First-principles data

non-crystalline Al₂₇.₃Si₁₀.₆O₆₂.₁
functional: r2SCAN+rVV10
remark: a learned potential made the glass
material density: 2.94 g cm⁻³

non-crystalline Sn₂₄In₈.₆Zn₃.₂O₆₄.₂
functional: r2SCAN+rVV10
remark: a learned potential made the glass
material density: 6.62 g cm⁻³

non-crystalline Al₂₅.₈Si₁₃.₇B₃.₄O₂₈.₅N₂₈.₅
functional: r2SCAN+rVV10
remark: a learned potential made the glass
material density: 2.937 g cm⁻³
elastic modulus (E): 181.786 GPa
mean coordination of the cations: 4.121
mean bond length: 1.785 Å
formation energy: -2.089 eV atom⁻¹

non-crystalline Ge₁₉.₃Si₁₄O₆₆.₇
functional: r2SCAN+rVV10
remark: a learned potential made the glass
material density: 3.079 g cm⁻³
elastic modulus (E): 53.086 GPa
mean coordination of the cations: 4.025
mean bond length: 1.695 Å
formation energy: -2.237 eV atom⁻¹

amorphous Hf68Lu32 oxide
functional: r2SCAN+rVV10
remark: a learned potential made the glass
material density: 9.434 g cm⁻³
elastic modulus (E): 132.631 GPa
mean coordination of the cations: 6.288
mean bond length: 2.147 Å
formation energy: -3.749 eV atom⁻¹

amorphous Ni51Ta49
functional: DFT (r2SCAN)
remark: a learned potential made the glass
material density: 13.788 g cm⁻³
mean coordination number (MCN): 12.353
mean bond length: 2.733 Å
formation energy: -0.105 eV atom⁻¹

amorphous Zn53Sn26Ga21 oxide
functional: r2SCAN+rVV10
remark: a learned potential made the glass
material density: 5.916 g cm⁻³
elastic modulus (E): 108.950 GPa
mean coordination of the cations: 4.757
mean bond length: 1.995 Å
formation energy: -1.721 eV atom⁻¹

non-crystalline germanium-arsenic-sulfur (40 at.% Ge, 25 at.% As and 35 at.% S)
functional: r2SCAN+rVV10
remark: a learned potential made the glass
material density: 4.037 g cm⁻³
elastic modulus (E): 38.780 GPa
mean coordination number (MCN): 3.037
mean bond length: 2.386 Å
formation energy: -0.081 eV atom⁻¹

amorphous Al52Si30Y18 oxynitride with 13% N
functional: r2SCAN+rVV10
remark: a learned potential made the glass
material density: 3.37 g cm⁻³

amorphous Si62Al18P13Mg7 oxide
functional: r2SCAN+rVV10
remark: a learned potential made the glass
material density: 2.34 g cm⁻³

non-crystalline Bi₂₇.₁La₈.₆Ti₃.₅O₆₀.₇
functional: r2SCAN+rVV10
remark: a learned potential made the glass
material density: 7.586 g cm⁻³
elastic modulus (E): 49.895 GPa
mean coordination of the cations: 5.300
mean bond length: 2.294 Å
formation energy: -2.033 eV atom⁻¹

non-crystalline Al₂₇.₃Zr₁₀.₆O₆₂.₁
functional: r2SCAN+rVV10
remark: a learned potential made the glass
material density: 3.94 g cm⁻³